crystal	space group	functional	E_form [eV per atom]	observed
Hg3O6S	R3m, no. 160	r2SCAN+rVV10	-0.90	Hg3O6S (schuetteite, P3121): formation enthalpy -932.4 kJ/mol, or -0.9664 eV/atom (298.15 K)